Simulation summary

Within DFT-r2SCAN, MoSi2 (space group I4/mmm) (C11b structure, in tension along [100], other stresses relaxed) is found to have a minimum eigenvalue of the acoustic tensor at 10% tensile strain of 114.4 GPa and a minimum eigenvalue of the acoustic tensor at 12.5% tensile strain of 95.0 GPa.